First-principles data

According to GGA-PBEsol, monoclinic AgAu<sub>3</sub>C<sub>4</sub>N<sub>4</sub>S<sub>4</sub> [Pm, no. 6] has a maximum phonon frequency at Γ (simulation cell) of 2152 1/cm.
At the r²SCAN+D3(BJ) level, tetragonal SrCaCd [P4/nmm, no. 129] shows a formation enthalpy of -0.22 eV per atom.
According to SevenNet-l3i5 (machine-learned potential), orthorhombic YSc<sub>2</sub>Rh<sub>3</sub>Ni<sub>3</sub>In<sub>3</sub> [Imm2, no. 44] has an elastic Debye temperature θ<sub>D</sub> of 258.5 K.
According to WC, BaY [P63/mmc] (remark: doubtful) has a Fermi-surface average of v<sub>F</sub> of 2.495 10⁵ m/s.
At the GGA-PBEsol level, Sr5Mg [R32] shows a volume per atom of 46.4 A^3/atom.
At the r²SCAN level, rhombohedral Lu<sub>2</sub>RuNi<sub>3</sub> [R-3m, no. 166] (-3.6% biaxial strain in the (10-10) plane, other dimensions held) (remark: without LO-TO splitting) shows a highest-frequency Γ mode without LO–TO splitting of 342 1/cm.
According to r²SCAN, In3Ga2N5 [Imm2] (remark: without LO-TO splitting) has a highest-frequency Γ mode without LO–TO splitting of 659 1/cm.
At the GGA-PBEsol level, trigonal ordered In<sub>0.5</sub>Ga<sub>0.5</sub>As<sub>0.75</sub>Sb<sub>0.25</sub> [P3m1, no. 156] (remark: without LO-TO splitting) shows a highest-frequency Γ mode without LO–TO splitting of 245 1/cm.
According to N12, cubic LiCdIrH<sub>6</sub> [F-43m, no. 216] has a frequency of the lowest Γ-point optical mode (negative values denote imaginary frequencies) of -291.7 1/cm, a ⟨ε<sub>∞</sub>⟩ of 5.150, a n<sub>∞</sub> (orientational average) of 2.269 and a birefringence Δn (n<sub>e</sub> − n<sub>o</sub>) of 0.000.
According to TASK, trigonal InGaAlN<sub>3</sub> [P3m1, no. 156] (remark: doubtful) has a harmonic average of the effective mass of holes over crystal directions of 0.539 m0.
According to r²SCAN, cubic HfZn<sub>7</sub> [Fm-3m, no. 225] has a volume per atom of 15.6 A^3/atom.
According to WC, hexagonal TiAg<sub>5</sub> [P-62m, no. 189] has a DOS within ~0.2 eV of E<sub>F</sub> of 0.783 states/eV per atom.
According to r²SCAN, trigonal ordered K<sub>0.25</sub>Rb<sub>0.75</sub>TlS [P3m1, no. 156] has a formation enthalpy of -0.86 eV per atom.
According to HISS, trigonal Sc<sub>3</sub>In<sub>2</sub>GaN<sub>6</sub> [P3m1, no. 156] has a computed electronic band gap of 3.02 eV.
At the PET-OMat-S (machine-learned potential) level, Ta4CuIrAl4 [Amm2] shows a G<sub>Hill</sub> of 66.84 GPa, an E<sub>Hill</sub> of 176.8 GPa, a Poisson's ratio (Hill) of 0.322, an isotropic aggregate V<sub>P</sub> of 4.738 km s⁻¹, a polycrystalline transverse sound velocity of 2.426 km s⁻¹ and an elastic Debye temperature θ<sub>D</sub> of 321.8 K.
According to r²SCAN, triclinic Ca<sub>3</sub>Hf<sub>3</sub>Sb<sub>2</sub>P<sub>4</sub> [P-1, no. 2] has a computed electronic band gap of 0.00 eV.
At the r²SCAN level, trigonal LuZr<sub>3</sub>Al<sub>8</sub> [P3m1, no. 156] shows a mass density of 5.133 g/cm³, a mean nearest-neighbour (NN) spacing of 2.782 Å, an a of 5.304 Å, a c-axis lattice parameter of 8.822 Å and a ⟨d⟩ from the Lu site to its 16 NNs of 3.174 Å.
According to GGA-PBEsol, cubic Cu<sub>6</sub>In<sub>2</sub>N [Fm-3m, no. 225] (remark: doubtful: two programs disagree under PBEsol; without LO-TO splitting) has a highest-frequency Γ mode without LO–TO splitting of 390 1/cm.
At the HSE level, Y2TaNbO8 [P2] shows a formation enthalpy of -3.36 eV per atom.
According to SevenNet-l3i5 (machine-learned potential), tetragonal W<sub>4</sub>Rh [I4/m, no. 87] has a formation enthalpy of 0.06 eV per atom.
At the vdW-DF-cx level, rhombohedral SrCrF<sub>6</sub> [R-3, no. 148] (remark: doubtful: it includes the strain energy of another functional's geometry) shows a formation enthalpy of -3.22 eV per atom.
According to LDA+SOC, tetragonal CaMgSbH [P4/nmm, no. 129] has a G<sub>Hill</sub> of 31.19 GPa, an E<sub>Hill</sub> of 76.28 GPa, a C11 of 99.07 GPa, a C12 of 18.96 GPa, a C13 of 26.56 GPa and a C33 of 72.68 GPa.
At the SCAN+rVV10 level, tetragonal Hf<sub>2</sub>MoIn [P4/mmm, no. 123] shows a DOS within ~0.2 eV of E<sub>F</sub> of 0.506 states/eV per atom and a Fermi-surface average of v<sub>F</sub> of 4.496 10⁵ m/s.
According to GGA-PBEsol, rhombohedral K<sub>2</sub>PbSe<sub>2</sub>O<sub>8</sub> [R-3m, no. 166] has a computed electronic band gap of 3.50 eV.
According to AM05, cubic ZrPtGe [F-43m, no. 216] has a CBM effective mass of 1.10 m0.
According to HSE, trigonal GaAl<sub>2</sub>BP<sub>4</sub> [P3m1, no. 156] has an a of 3.693 Å, a c-axis lattice parameter of 12.36 Å, a mass density of 2.940 g/cm³ and a mean nearest-neighbour (NN) spacing of 2.217 Å.
At the PET-OMAD-S (machine-learned potential) level, orthorhombic ordered In<sub>0.25</sub>Ga<sub>0.25</sub>Al<sub>0.5</sub>P [Amm2, no. 38] (+1% biaxial strain in the (001) plane) shows an E<sub>strain</sub> of 1.400 meV per atom and a ⟨σ<sub>∥</sub>⟩ (tension positive) of 1.035 GPa.
At the vdW-DF2 level, rhombohedral ordered Mg<sub>0.2</sub>Cd<sub>0.8</sub>S<sub>0.2</sub>Se<sub>0.8</sub> [R3m, no. 160] shows a formation enthalpy of -0.81 eV per atom.
According to PET-OMAD-S (machine-learned potential), tetragonal Nb<sub>3</sub>Mo [P4/mmm, no. 123] has a volume per atom of 16.9 A^3/atom.
At the SevenNet-l3i5 (machine-learned potential) level, hexagonal Ta<sub>4</sub>W<sub>3</sub> [P6/mmm, no. 191] shows a bulk modulus K of 224 GPa.
At the DFT-LDA level, trigonal HfMo<sub>3</sub>S<sub>5</sub>Te<sub>3</sub> [P3m1, no. 156] (remark: doubtful: it includes the strain energy of another functional's geometry) shows a formation enthalpy of -0.81 eV per atom.
According to GGA-PBEsol, rhombohedral Ti<sub>3</sub>Cr<sub>2</sub>Si<sub>2</sub>C<sub>7</sub> [R3m, no. 160] (on the lattice of Ti3Mo2Si2C7) has a DOS within ~0.4 eV of E<sub>F</sub> of 0.295 states/eV per atom, a degree of spin polarisation around E<sub>F</sub> of 40.70 % and a largest atomic spin magnetic moment of 1.609 μ_B.